Simulation summary

crystal; system; theory; remark; activation energy [eV]; Ea,rev (from adsorbed products) [eV]
amorphous SiO₂ surface with 4.1 OH groups per square nanometer; "reaction O-H* + O-SiHMe(OEt)* → (O)2SiHMe* + EtOH (later ligand exchange; following O-H* + SiHMe(OEt)2 → O-SiHMe(OEt)* + EtOH; the grafted Si is bonded to one O of the surface), periodic cell with a 1.45 nm² cross section"; HSE06-D3(BJ)//r²SCAN+rVV10 with a ωB97M-V cluster correction; "r2SCAN+rVV10 missed its lab check on barriers; one patch of a glass that a learned potential made; the reference surface relaxed to a lower form"; 1.53; 1.11